Simulation summary

| Crystal | Case | Functional | Remark | Mean initial-state O 1s binding-energy shift (relative to the same atoms without the defect) [eV] |
|---|---|---|---|---|
| amorphous indium gallium zinc oxide with an atomic ratio of In:Ga:Zn = 3:2:1 | 9 O atoms (those within 4 Å of the defect) at interstitial H (charge -1; as H on metal; nearest metals Ga at 1.6 Å, In at 2.3 Å, Zn at 2.7 Å, In at 2.8 Å and In at 3.3 Å) | r²SCAN | not checked against measurements; a learned potential made the glass; usually not the lowest form at this charge; without the cell's charged background, about 0.2 eV higher per unit of positive charge | -0.10 |